With optB88-vdW//rev-vdW-DF2, we obtain for Al(CH3)Cp adsorbed on Al/Co-terminated CoAl(110) (remark: the same calculation in rev-vdW-DF2 missed its lab check) an energy of formation from Al(s), CH4(g) and H2(g) of 3.67 eV.
With r²SCAN, we obtain for Zr impurity at the Σ9 (221)[1-10] symmetric tilt grain boundary in body-centered cubic Mo (substituting for Mo 2.3 Å from the boundary plane, one solute atom per 0.89 nm²) (remark: this method missed its lab check) an impurity segregation energy with respect to the substitutional position in bulk Mo (negative = attractive) of -0.28 eV.
Calculations on a surface Ir atom (bonded to 9 Ir, and to Ga of the adsorbate; level with the adsorbate-free surface's top heavy atom) beside intact adsorbed GaCl3 on bare Ir(111) (coverage 0.98 per nm²) with RPBE ΔSCF on r2SCAN+rVV10 geometries (remark: its lab check passed, but had no case like this; at best metastable, as a reacted form is lower) yield an Ir 4f7/2 binding energy (referenced to the Fermi level, calibrated to one measured line) of 60.43 eV and an Ir 4f7/2 core-level shift with respect to the substrate line of -0.38 eV.
With harmonic transition-state theory on optB88-vdW//rev-vdW-DF2, we obtain for the surface step CH2ICO* + O* → CHICO* + OH* on the (0001) face of ruthenium (remark: the same calculation in rev-vdW-DF2 missed its lab check on barriers; the barrier may be too low, as DFT didn't follow the whole path; a reactant or product has no intact minimum) a log10 of the reverse rate coefficient in s⁻¹ per surface site at 300 °C, for unit coverages of the reacting species of -0.9.
Calculations on Si on N's site next to a vacancy of N in β-Si3N4 (space group P63/m) (charge +1, spin 1/2, on the N site with 3 Si at a mean 1.73 Å and the N site with 3 Si at a mean 1.74 Å, about C1 symmetry, nucleus: Si with 1 N at 1.94 Å and 3 Si at 2.17 to 2.22 Å, part of the defect, 3.6 Å from the atom with the most spin) with HSE06 (remark: the isotropic part lacks core polarization) yield a ²⁹Si HFC Axx (principal value of smallest magnitude) of 9.46 MHz, a median-magnitude eigenvalue of A(²⁹Si) of 10.8 MHz and a ²⁹Si principal hyperfine coupling constant of largest magnitude of 13.1 MHz.
With ωB97M-V//ωB97X-D3(BJ), we obtain for gaseous CoOBr2 (name: dibromooxocobalt) (remark: not checked against measurements; spin-contaminated) a vertical ionisation energy (VIE) of 10.74 eV.
With rev-vdW-DF2, we obtain for a 5-layer stack of BN in Ab Ca Ab Ca Ab stacking (sites lettered from the bottom, anions in capitals) (remark: not checked against measurements) a perpendicular separation of neighbouring atomic planes across the gap between layers 1 and 2 from the bottom of 3.269 Å, a perpendicular separation of neighbouring atomic planes across the gap between layers 2 and 3 from the bottom of 3.259 Å, a perpendicular separation of neighbouring atomic planes across the gap between layers 3 and 4 from the bottom of 3.259 Å and a perpendicular separation of neighbouring atomic planes across the gap between layers 4 and 5 from the bottom of 3.269 Å.
Calculations on the electron-impact fragmentation of Ir(CO)(N2) gas into the anion Ir(N2)⁻ and the cation CO⁺ with r2SCAN-D4//ωB97X-D3(BJ) (remark: not checked against measurements; a ground state's spin is unsure) yield a minimum energy thermochemically required for the reaction at 0 K of 15.60 eV.